PET-OMat-S (machine-learned potential) predicts that Mo3P2 (P4/mbm) (remark: doubtful: the cell is unstable against strain in DFT) has a stiffness matrix element C11 of 178.3 GPa, a stiffness matrix element C12 of 284.5 GPa, a stiffness matrix element C13 of 186.0 GPa, a stiffness matrix element C33 of 279.4 GPa and a stiffness matrix element C44 of 91.31 GPa.
PET-MAD-S 1.6 (machine-learned potential) gives GaNbCN (P-6m2) a stiffness matrix element C11 of 302.5 GPa, a stiffness matrix element C12 of 345.9 GPa, a stiffness matrix element C13 of 100.2 GPa, a stiffness matrix element C33 of 511.2 GPa and a stiffness matrix element C44 of 24.33 GPa.